First-principles data

Q: What does HSE06 give for (V_O + F) near the interface of amorphous SiO2 with overlying orthorhombic Hf0.5Zr0.5O2(100) (at a depth of 0.3 Å in orthorhombic Hf0.5Zr0.5O2, measured from interface 1) (remark: one site in one model; not checked against measurements)?
A: The binding energy (positive if bound) relative to interstitial F 5.9 Å into the amorphous SiO2 (Fermi level at the VBM of orthorhombic Hf0.5Zr0.5O2) is 2.99 eV.